zincblende boron phosphide, under biaxial strain of -3% in the (110) plane, other dimensions fixed by BLYP => energy relative to the unstrained cell 29.82 meV/atom, mean in-plane stress, positive in tension -13.83 GPa
In4P2AsSb (P3m1, No. 156), -3% (0001) biaxial strain by GFN1-xTB (tight binding) => energy relative to the unstrained cell 15.18 meV/atom, mean in-plane stress, positive in tension -2.816 GPa
delafossite copper indium oxide, shear strain of +1.2% between the [0001] and [1-100] directions by r2SCAN+D4+SOC => energy relative to the unstrained cell 0.110 meV/atom, shear stress 0.216 GPa
Mo3S3Se2Te (Cm), -1.5% biaxial strain in the (001) plane by MACE-MPA-0+D3(BJ) (machine-learned potential) => energy relative to the unstrained cell 6.993 meV/atom, mean in-plane stress, positive in tension -3.893 GPa
RbHS (P21/m), -1.5% biaxial strain in the (010) plane by r2SCAN+D3(BJ)-ATM => energy relative to the unstrained cell 0.850 meV/atom, mean in-plane stress, positive in tension -0.369 GPa
rhombohedral double perovskite BiBa2SbO6, +1% (0001) biaxial strain by GGA-PBEsol => energy relative to the unstrained cell 2.122 meV/atom, mean in-plane stress, positive in tension 2.175 GPa
VCr3B2 (Fmm2), +0.8% uniaxial strain along [001] by PET-OMat-S (machine-learned potential) => energy relative to the unstrained cell 0.760 meV/atom, uniaxial stress, positive in tension 3.083 GPa
Zn5MgS2Se4 (Cm, No. 8), uniaxial strain ∥ [001]: -1.5%, transverse dimensions constant by GGA-PBEsol => energy relative to the unstrained cell 1.887 meV/atom, uniaxial stress, positive in tension -1.857 GPa
HfSeH2 (Pmn21, No. 31), under uniaxial strain of -1% in the [100] direction by r²SCAN => energy relative to the unstrained cell 0.837 meV/atom, uniaxial stress, positive in tension -2.256 GPa
CuAuRb2Se2 (C2/m, No. 12), under uniaxial strain of +2% in the [001] direction by DFT-LDA => energy relative to the unstrained cell 2.004 meV/atom, uniaxial stress, positive in tension 0.977 GPa
Zn3BeTe4 (R3m, No. 160), shear strain of +4.5% between the [1-100] and [0001] directions by r²SCAN => energy relative to the unstrained cell 4.350 meV/atom, shear stress 1.155 GPa
Sn2CdPbSe4 (P2/m, No. 10), under uniaxial strain of -0.75% in the [100] direction by r2SCAN+SOC => energy relative to the unstrained cell 0.241 meV/atom, uniaxial stress, positive in tension -0.389 GPa
CuAg2SiTe4 (I-42m, No. 121), under uniaxial strain of +1% in the [001] direction by PET-OMAD-S (machine-learned potential) => energy relative to the unstrained cell 0.296 meV/atom, uniaxial stress, positive in tension 0.334 GPa
Ir4P4Te3S (R3, No. 146), +1.5% (0001) biaxial strain by r2SCAN+D3(BJ) => energy relative to the unstrained cell 7.379 meV/atom, mean in-plane stress, positive in tension 4.372 GPa
AuLa2LiO2Se2 (P-4m2, No. 115), under biaxial strain of +2.4% in the (001) plane, other dimensions fixed by r²SCAN => energy relative to the unstrained cell 12.54 meV/atom, mean in-plane stress, positive in tension 4.087 GPa
YSH (P-6m2, No. 187), under biaxial strain of +1.6% in the (11-20) plane, other dimensions fixed by AM05 => energy relative to the unstrained cell 5.371 meV/atom, mean in-plane stress, positive in tension 3.598 GPa